Calculated properties

Q: What does r²SCAN give for BaPdAuIn (R3m)?
A: The reflectance at 450 nm is 44 %, the reflectance at 550 nm is 53 %, the reflectance at 633 nm is 61 % and the reflectance at 650 nm is 62 %.

Task: estimate the r²SCAN result for MgAg4Ga2 (I4/mmm).
Answer: reflectance at 450 nm 81 %, reflectance at 550 nm 82 %, reflectance at 633 nm 80 % and reflectance at 650 nm 81 %

Q: What does r²SCAN give for RhAl₂ (Fd3̄m)?
A: The reflectance at 450 nm is 52 %, the reflectance at 550 nm is 54 %, the reflectance at 633 nm is 56 % and the reflectance at 650 nm is 55 %.

Task: estimate the r²SCAN result for PrIr₂Ge₂ (P4/nmm).
Answer: reflectance at 450 nm 43 %, reflectance at 550 nm 51 %, reflectance at 633 nm 52 % and reflectance at 650 nm 52 %

Task: estimate the r²SCAN result for Hf5TiC6 (C2/m).
Answer: reflectance at 450 nm 39 %, reflectance at 550 nm 43 %, reflectance at 633 nm 45 % and reflectance at 650 nm 46 %

Task: estimate the r²SCAN result for LaIr₂Sn₂ (I4/mmm).
Answer: reflectance at 450 nm 47 %, reflectance at 550 nm 47 %, reflectance at 633 nm 43 % and reflectance at 650 nm 42 %

Q: What does r²SCAN+U give for MnCr2AsO8 (Cmmm)?
A: The reflectance at 450 nm is 24 %, the reflectance at 550 nm is 21 %, the reflectance at 633 nm is 18 % and the reflectance at 650 nm is 17 %.

Task: estimate the r²SCAN result for CrCoNi₂ (I4̄m2).
Answer: reflectance at 450 nm 64 %, reflectance at 550 nm 65 %, reflectance at 633 nm 64 % and reflectance at 650 nm 64 %

Task: estimate the r²SCAN+rVV10 result for HgIBr3 (C2/m).
Answer: reflectance at 450 nm 15 %, reflectance at 550 nm 13 %, reflectance at 633 nm 14 % and reflectance at 650 nm 13 %

Q: What does r²SCAN give for Pt₇AuBi₂Sb₂ (I4/mmm)?
A: The reflectance at 450 nm is 56 %, the reflectance at 550 nm is 63 %, the reflectance at 633 nm is 68 % and the reflectance at 650 nm is 69 %.

Q: What does r²SCAN give for TaCrB2 (Amm2)?
A: The reflectance at 450 nm is 45 %, the reflectance at 550 nm is 50 %, the reflectance at 633 nm is 50 % and the reflectance at 650 nm is 51 %.

Q: What does r²SCAN give for NiPd₂Sn₄ (C2/m)?
A: The reflectance at 450 nm is 61 %, the reflectance at 550 nm is 62 %, the reflectance at 633 nm is 62 % and the reflectance at 650 nm is 61 %.

Task: estimate the r²SCAN result for Ru3Rh2Pt (C2/m).
Answer: reflectance at 450 nm 76 %, reflectance at 550 nm 79 %, reflectance at 633 nm 80 % and reflectance at 650 nm 80 %

Q: What does r²SCAN give for Li₈SrCd₄ (I4/mmm)?
A: The reflectance at 450 nm is 70 %, the reflectance at 550 nm is 77 %, the reflectance at 633 nm is 80 % and the reflectance at 650 nm is 80 %.

Task: estimate the r²SCAN result for La₄Rh₇Ga₆ (Im3̄m).
Answer: reflectance at 450 nm 52 %, reflectance at 550 nm 48 %, reflectance at 633 nm 47 % and reflectance at 650 nm 49 %

Q: What does r²SCAN+rVV10 give for BaAg₂SbTe₄ (I222)?
A: The reflectance at 450 nm is 35 %, the reflectance at 550 nm is 33 %, the reflectance at 633 nm is 35 % and the reflectance at 650 nm is 35 %.